| Formula | Symmetry | System | Theory | Remark | Axial ¹⁸⁷Re hyperfine coupling b (A∥ = a + 2b) [MHz] |
|---|---|---|---|---|---|
| 4H-SiC | P63mc | Re on Si's site, 4H polytype, charge +1, spin 1, on the quasi-cubic site of Si, about C3v symmetry, nucleus: Re with 4 C at 1.97 to 1.99 Å, part of the defect and with the most spin | DD-PBE0 on HSE06 geometries | transition-metal guests' couplings missed their lab check; the orbital term is left out, and may be large | 16.3 |